{"compound": "trigonal Ca3PdIn3Ge2", "space_group": "P31m", "system": "V_Ge⁰, 27-atom cell, from the pure elements", "method": "r2SCAN meta-GGA", "E_f [eV]": 1.19}
{"compound": "ScInS3", "system": "neutral S vacancy (next to 2 In and 1 Sc) in a sheet, 20-atom cell, from the pure elements", "method": "DFT (PBEsol)", "E_f [eV]": 1.86}
{"compound": "cubic NbFeIrAl", "space_group": "F-43m", "system": "V_Ir⁰, 32-atom cell, from the pure elements", "method": "DFT-LDA", "E_f [eV]": 1.38}
{"compound": "monoclinic InGa5Al2P8", "space_group": "Pm", "system": "V_Ga⁰ (site 3 of 5), 32-atom cell, from the pure elements", "method": "DFT-LDA", "remark": "doubtful: it includes the strain energy of another functional's geometry", "E_f [eV]": 4.32}
{"compound": "trigonal Hf2TiCN2", "space_group": "P-3m1", "system": "V_Hf⁰, 24-atom cell, from the pure elements", "method": "LAK", "remark": "doubtful: it includes the strain energy of another functional's geometry", "E_f [eV]": 4.53}
{"compound": "TiRhAl5", "space_group": "P4/mmm", "system": "neutral Al vacancy (12-fold site), 28-atom cell, from the pure elements", "method": "mBEEF", "remark": "doubtful: it includes the strain energy of another functional's geometry", "E_f [eV]": 1.73}
{"compound": "rhombohedral Hf4InTe8", "space_group": "R-3m", "system": "V_Hf⁰ (site 1 of 2), 26-atom cell, from the pure elements", "method": "DFT (PBEsol)", "remark": "doubtful", "E_f [eV]": 2.43}
{"compound": "tetragonal RbScF2Cl2", "space_group": "P4/mmm", "system": "V_Rb⁰, 24-atom cell, from the pure elements", "method": "DFT (PBEsol)", "E_f [eV]": 5.40}